Computed values

Within GFN1-xTB (tight binding), Sn5Ge7Si4 (P3m1) (+3% shear deformation between [1-100] and [11-20]) is found to have a total energy per atom referenced to zero strain of 1.319 meV/atom and a stress in shear of 0.676 GPa.
Sc2ZnO4 spinel was studied in MACE-MPA-0 (machine-learned potential) (remark: without LO-TO splitting), where its highest optical phonon frequency at Γ equals 603 cm⁻¹.
Mg3SnGe2Si2N8 (P1) was studied in mBJ (remark: doubtful), where its effective mass of electrons equals 1.48 m_0.
Within DFT-PBEsol, barium strontium hafnium oxide (BaSrHf2O6) (Cmmm) (under uniaxial strain of +0.75% in the [100] direction) is found to have a calculated direct band gap of 3.827 eV.